Task: estimate the optB88-vdW on rev-vdW-DF2 geometries result for an ordered monolayer of the amine C4H11N (R-NH2 → RNH2*, R = butyl) on adsorbate-free monoclinic HfO₂(1̄11) surface (remark: not checked against measurements; a small difference, which magnifies errors).
Answer: differential reaction energy per molecule from 2.29 to 4.58 molecules/nm² (negative = favorable) -1.2 eV

Q: What does optB88-vdW on rev-vdW-DF2 geometries give for an ordered monolayer of the phosphonic acid C12H11O3P (R-PO(OH)2 → RPO3H* + H*, R = biphenyl-4-yl, H* on a surface anion) on clean (0001) facet of α-phase Al₂O₃ (remark: not checked against measurements; a small difference, which magnifies errors; at one density or more, protons moved, so the layer isn't quite the equation's product; at one density or more, includes a rearrangement of the surface)?
A: The differential reaction energy per molecule from 2.56 to 3.41 molecules/nm² (negative = favorable) is -2.9 eV and the differential reaction energy per molecule from 3.41 to 5.11 molecules/nm² (negative = favorable) is -4.4 eV.

Task: estimate the optB88-vdW//r²SCAN+rVV10 result for an inhibitor layer of aniline (bound by aniline + F* → C6H6N* + HF) on a-SiO₂ with 4.1 F/nm² (surface cell area 1.45 nm²) (remark: r2SCAN+rVV10 missed its lab check on layers' densities and losses; one patch of a glass that a learned potential made; the full layer is unfavourable at 200 °C and 100 Pa; the slab has a lower form; this layer may not form).
Answer: stepwise reaction energy per added molecule for a coverage increase from 2.8 to 3.4 molecules/nm² 0.32 eV and stepwise reaction energy per added molecule for a coverage increase from 3.4 to 4.1 molecules/nm² 0.92 eV

Task: estimate the rev-vdW-DF2 result for an ordered monolayer of the carboxylic acid C13H26O2 (R-COOH → RCOO* + ½ H2, R = dodecyl) on (111) face of bare copper (remark: not checked against measurements; a small difference, which magnifies errors).
Answer: differential reaction energy per molecule from 3.64 to 4.55 molecules/nm² (negative = favorable) -1.7 eV and differential reaction energy per molecule from 4.55 to 5.21 molecules/nm² (negative = favorable) -1.5 eV

Task: estimate the rev-vdW-DF2 result for an ordered monolayer of the thiol C8H18S (R-SH → RS* + ½ H2, R = octyl) on (110) face of bare molybdenum (remark: not checked against measurements; a small difference, which magnifies errors).
Answer: differential reaction energy per molecule from 3.58 to 4.09 molecules/nm² (negative = favorable) -2.7 eV and differential reaction energy per molecule from 4.09 to 4.77 molecules/nm² (negative = favorable) -2.9 eV

Q: What does r²SCAN+rVV10 give for an inhibitor layer of diethyl sulfide (bound by Et2S → C2H5S* + C2H5*) on bare tungsten(110) (surface cell area 1.48 nm²) (remark: this method missed its lab check on layers' densities and losses)?
A: The stepwise reaction energy per added molecule for a coverage increase from 0 to 0.7 molecules/nm² is -3.65 eV, the stepwise reaction energy per added molecule for a coverage increase from 0.7 to 1.3 molecules/nm² is -3.65 eV, the stepwise reaction energy per added molecule for a coverage increase from 1.3 to 2 molecules/nm² is -3.35 eV, the stepwise reaction energy per added molecule for a coverage increase from 2 to 2.7 molecules/nm² is -2.54 eV and the stepwise reaction energy per added molecule for a coverage increase from 2.7 to 3.4 molecules/nm² is -0.93 eV.